DFT results

r2SCAN+rVV10 gives the reaction Hf(MeCp)2Me(OMe) → C14H19HfO* + H* (by C-H scission; Hf(MeCp)2Me(OMe) = methoxo(methyl)bis(methylcyclopentadienyl)hafnium) at a full inhibitor layer of (dimethylamino)trimethylsilane (bound by SiMe3(NMe2) → SiC5H14N* + ½ H2; 1.9 per nm²) on bare Ru(0001) (1.57 nm² cell) (remark: an unconfirmed saddle; the inhibitors move aside, over an unknown barrier) a transition-state C–H distance (reacting atoms) of 1.53 angstrom, a transition-state H–Ru distance (reacting atoms) of 1.64 angstrom and a transition-state C–Ru distance (reacting atoms) of 2.06 angstrom.

LAK on r2SCAN geometries gives an In atom (bonded to 5 O; 3.18 Å from the defect) at interstitial H (charge -1; as H on metal; nearest metals Ga at 1.6 Å, Ga at 2.9 Å, Ga at 3.1 Å, In at 3.2 Å and In at 3.2 Å) in amorphous In-Ga-Zn-O (In:Ga:Zn = 1:4:1) (remark: such values missed their lab check, which had only other elements; a learned potential made the glass; usually not the lowest form at this charge; includes a lasting rearrangement of the glass) a ¹¹⁵In quadrupole coupling C_Q (eQV_zz/h) of -146 MHz.

B2GP-PLYP-D3(BJ)//ωB97X-D3(BJ) gives the gas-phase dissociative ionization e⁻ + As(SH) → As⁺ + SH + 2 e⁻ (remark: not checked against measurements; an atom's spin-orbit lowering may be too small) a thermochemical onset at 0 K of 12.12 eV.

harmonic transition-state theory on r2SCAN+rVV10//rev-vdW-DF2 gives the loss of one H atom from adsorbed AlH(CH3)2 to the Al/Ir-terminated IrAl(110) surface, leaving Al(CH3)2* and H* (remark: the same calculation in rev-vdW-DF2 missed its lab check on barriers; it probably has a faster way to split) a lg(k_rev/s⁻¹) at 300 °C, site-normalised, unit coverages of 10.3 and a log10 of the reactive sticking coefficient at 300 °C of 0.0.

r2SCAN predicts that the 24 Zn atoms in amorphous InGaZnO4 of low density (4.75 g/cm³) (defect-free, quenched sample 7) (remark: not checked against measurements; a learned potential made the glass) has an initial-state ΔBE(Zn 1s), avg. of the 3 atoms bonded to 3 O vs. avg. of all Zn of 0.57 eV and an initial-state ΔBE(Zn 1s), avg. of the 21 atoms bonded to 4 O vs. avg. of all Zn of -0.08 eV.

HSE06 ΔSCF on r2SCAN+rVV10 geometries gives an O atom (in ClMoO2; bonded to Mo; accepting an H bond from N) of the adsorbed product of the step N-H* + MoO2Cl2 → N-MoO2Cl* + HCl on GaN(10-10), with one NH2 on each top Ga and one H on each top N (coverage 1.01 per nm²) (remark: its lab check passed, but had no case like this; the product may have lower forms) an O 1s binding energy (referenced to the vacuum level of the adsorbate-free surface, calibrated to one measured line) of 534.31 eV.

PBE0-D3(BJ)/SMD//B3LYP-D4 predicts that the aqueous GaCl2(H2O)-PH2 + H3PO4 reaction (Ga–P cleavage, GaP cluster model) (3 extra explicit H2O, [etchant] = 1 M, incoming ligand coordinates to the metal first) (remark: this method missed its lab check; the metal has fewer neighbors than in many solids, so may react far more easily than its film; the metal may hold too few waters; ωB97M-V's barriers on metals are below measured ones) has a ΔG‡ at 25 °C (maximum rise in G from the reactants or any prior minimum) of 40.4 kJ mol⁻¹ and a log10 of the pseudo-first-order Eyring rate constant per bond in s⁻¹ at 25 °C and 1 mol/L etchant of 5.7.

scalar-relativistic r2SCAN predicts that a single gas-phase pair of neutral K and Sc atoms (lowest electronic state found, relative to the separated-atom limit) (remark: not checked against measurements) has a pair potential V(r) at r = 0.2 Å of 7756.7 eV, a pair potential V(r) at r = 0.25 Å of 4983.2 eV, a pair potential V(r) at r = 0.3 Å of 3289.6 eV, a pair potential V(r) at r = 0.35 Å of 2254.7 eV, a pair potential V(r) at r = 0.4 Å of 1602.5 eV and a pair potential V(r) at r = 0.45 Å of 1169.8 eV.